Simulation summary

V2CoNiIr2Al2 (space group P-4m2) was studied in DFT-r2SCAN, where its number of electrons in occupied 3d states per V atom equals 3.9, its centroid of the occupied V 3d PDOS (E_F = 0) equals -2.64 eV, its number of electrons in occupied 3d states per Co atom equals 7.8, its centroid of the occupied Co 3d PDOS (E_F = 0) equals -2.56 eV, its number of electrons in occupied 3d states per Ni atom equals 8.8 and its centroid of the occupied Ni 3d PDOS (E_F = 0) equals -2.64 eV.

C15H8Co2MoO8 (space group P-1) was studied in r²SCAN+rVV10, where its number of electrons in occupied 3d states per Co atom equals 7.7, its occupied Co 3d band centre relative to the VBM equals -2.21 eV, its number of electrons in occupied 4d states per Mo atom equals 5.0, its occupied Mo 4d band centre relative to the VBM equals -2.46 eV, its number of electrons in occupied 1s states per H atom equals 0.7 and its occupied H 1s band centre relative to the VBM equals -6.32 eV.

Within DFT-r2SCAN, CaAu2Si (space group Cmcm) is found to have a number of electrons in occupied 5d states per Au atom of 9.7, a centroid of the occupied Au 5d PDOS (E_F = 0) of -5.12 eV, a number of electrons in occupied 3p states per Si atom of 3.4 and a centroid of the occupied Si 3p PDOS (E_F = 0) of -3.67 eV.

BaIrGa3 (space group Pm-3m) was studied in DFT-r2SCAN, where its number of electrons in occupied 4p states per Ga atom equals 2.1 and its centroid of the occupied Ga 4p PDOS (E_F = 0) equals -3.69 eV.

C11H16N2O6Zn (space group P1) was studied in r²SCAN+rVV10, where its number of electrons in occupied 2p states per N atom equals 3.7, its occupied N 2p band centre relative to the VBM equals -4.17 eV, its number of electrons in occupied 1s states per H atom equals 0.6, its occupied H 1s band centre relative to the VBM equals -5.38 eV, its number of electrons in occupied 3d states per Zn atom equals 10 and its occupied Zn 3d band centre relative to the VBM equals -3.94 eV.

MnPd15Zn4 (space group P4/mmm) was studied in DFT-r2SCAN, where its number of electrons in occupied 3d states per Mn atom equals 5.4, its centroid of the occupied Mn 3d PDOS (E_F = 0) equals -2.95 eV, its number of electrons in occupied 4d states per Pd atom equals 9.4, its centroid of the occupied Pd 4d PDOS (E_F = 0) equals -2.65 eV, its number of electrons in occupied 3d states per Zn atom equals 10 and its centroid of the occupied Zn 3d PDOS (E_F = 0) equals -7.02 eV.

Cs2HgNpCl6 (space group Pmmn) was studied in r²SCAN+rVV10, where its number of electrons in occupied 5p states per Cs atom equals 6.0, its occupied Cs 5p band centre relative to the VBM equals -7.49 eV, its number of electrons in occupied 5d states per Hg atom equals 10, its occupied Hg 5d band centre relative to the VBM equals -4.04 eV, its number of electrons in occupied 6d states per Np atom equals 2.2 and its number of electrons in occupied 5f states per Np atom equals 3.9.

Within DFT-r2SCAN, Sr6CaY2Cu6Ga3O21 (space group Cc) is found to have a number of electrons in occupied 4d states per Y atom of 1.2, a centroid of the occupied Y 4d PDOS (E_F = 0) of -3.67 eV, a number of electrons in occupied 3d states per Cu atom of 9.2, a centroid of the occupied Cu 3d PDOS (E_F = 0) of -2.65 eV, a number of electrons in occupied 4s states per Ga atom of 0.5 and a centroid of the occupied Ga 4s PDOS (E_F = 0) of -5.74 eV.

C6H8AgBrN2 (space group P21/c) was studied in r²SCAN+rVV10, where its number of electrons in occupied 4d states per Ag atom equals 9.9, its occupied Ag 4d band centre relative to the VBM equals -1.96 eV, its number of electrons in occupied 2p states per C atom equals 2.8, its occupied C 2p band centre relative to the VBM equals -5.71 eV, its number of electrons in occupied 2p states per N atom equals 3.8 and its occupied N 2p band centre relative to the VBM equals -5.26 eV.

LaMg3Bi3 (space group R-3) was studied in r²SCAN+rVV10, where its number of electrons in occupied 5d states per La atom equals 2.0, its number of electrons in occupied 4f states per La atom equals 0.2, its occupied La 4f band centre relative to the VBM equals -1.05 eV, its number of electrons in occupied 6s states per Bi atom equals 1.8, its occupied Bi 6s band centre relative to the VBM equals -10.48 eV and its number of electrons in occupied 6p states per Bi atom equals 4.4.

Rh8Pt2Sn (space group C2/m) was studied in DFT-r2SCAN, where its number of electrons in occupied 4d states per Rh atom equals 8.2, its centroid of the occupied Rh 4d PDOS (E_F = 0) equals -2.85 eV, its number of electrons in occupied 5d states per Pt atom equals 8.8, its centroid of the occupied Pt 5d PDOS (E_F = 0) equals -3.82 eV, its number of electrons in occupied 5s states per Sn atom equals 1.3 and its centroid of the occupied Sn 5s PDOS (E_F = 0) equals -8.84 eV.

La5Rh3Al2 (space group I213) was studied in DFT-r2SCAN, where its number of electrons in occupied 3p states per Al atom equals 2.0 and its centroid of the occupied Al 3p PDOS (E_F = 0) equals -2.16 eV.